When a surface Ir atom (bonded to 9 Ir, and to 2 C of the adsorbate; 1.0 Å below the adsorbate-free surface's top heavy atom) beside intact adsorbed pyrrole on (111) surface of iridium with 25% of its fcc hollows occupied by oxygen in a 2×2 superstructure (coverage 0.98 per nm²) is calculated with r²SCAN on r²SCAN+rVV10 geometries (remark: a bond of the surface opens), the net Bader charge of the iridium atom in the ground state is 0.05 e and the Ir Bader charge (core-hole state, incl. hole charge) is -0.10 e.